Simulation summary

According to DFT-HSE06, Nb3Mo2CrC4N2 (space group C2/m) (remark: not the ground state; doubtful) has a calculated band gap of 0.00 eV.

At the PET-OMAD-S (machine-learned potential) level, ZrNbSb (space group I4/mmm) shows a formation energy of -0.57 eV per atom.

At the DFT-PBEsol level, Cu_Zn (site 2 of 2) in MgZn7O8 (space group I-4m2) (1 of 14 replaced) shows an a-axis length of 6.450 angstrom, a c-axis lattice parameter of 9.091 angstrom, an average bond length at the dopant site (4 nearest neighbors) of 1.977 angstrom and a volumetric strain based on volume per atom of -0.205 %.

According to r2SCAN+rVV10, neutral Ni_Si in E-phase TiNiSi (vs. pure elements, 24 atoms/cell) has an E_f of 2.38 eV.

According to DFT-r2SCAN, P substituting for O (2-fold site) in wolframite-type InVO4 (space group P2/c) (3.12% P) has a net spin magnetisation per cell of 1 Bohr magnetons and a largest local magnetic moment (spin contribution) of 0.686 Bohr magnetons.

According to DFT-PBEsol, K_Sr (next to 4 Rh and 4 Si) in Sr2Rh2GeSi (space group P4mm) (1 of 8 replaced) has a substitutional energy of 1.29 eV.

According to HSE06+D3(BJ), neutral F_i in MgSnO2 (space group Aem2) (vs. pure elements, 32 atoms/cell) (remark: doubtful: it includes the strain energy of another functional's geometry) has an E_f of -1.68 eV.

At the DFT-r2SCAN level, NbWPtAl3 (space group R3m) shows a θD from elastic constants of 473.5 K.

At the DFT-HSE06 level, Pt4PdCu4 (space group I4/mmm) shows a DOS within ~0.4 eV of EF of 0.465 states/eV per atom.

At the TASK level, Ba_Cs in Cs2Sb2Al2O7 (space group P-3m1) (1 of 6 replaced) (remark: doubtful) shows a net spin magnetisation per cell of 0.992 Bohr magnetons.

According to DFT-PBEsol, neutral V_Pt (site 3 of 4) in Y3Pt8Cu (space group Cm) (36-atom supercell) has a mean outward relaxation of the nearest neighbours around the defect of -0.017 angstrom and a largest displacement of a host atom of 0.290 angstrom.

According to HISS, Ti3Cu4Ge2 (space group P-62m) has a DOS within ~0.2 eV of EF of 0.338 states/eV per atom.